{"formula": "TiRuSi", "sg": "No. 107", "xc": "PBEsol", "ρph(300 K) in the ab plane [μΩ cm]": 68.93, "300 K lattice-scattering resistivity along c [μΩ cm]": 59.84, "dimensionless electron–phonon coupling λel-ph": 0.490, "electron mean free path at 300 K [nm]": 2.826}